Q: What does RPBE at r²SCAN's lattice give for a Si-for-Sn substitution (Si(Sn)) in rutile SnO2 in P4_2/mnm (defect charge 0, point group D2h)?
A: The average distance between the defect Si atom and 6 neighboring O atoms is 1.851 Å.